Simulation summary

O interstitial at SiO₂/4H-SiC interfaces on the two polar faces, 0.6 Å into the amorphous SiO2 from interface 2, the C face, (000-1), of 4H-SiC against SiO2, bonded to 1 C + 2 Si at charge +2, bonded to 2 Si at charge -2 by TASK (remark: one site in one model; one charge is only metastable; its depth differs with its charge; the same calculation in HSE06 missed its lab check) -> (+2/0) charge transition level above the VBM of 4H-SiC -0.53 eV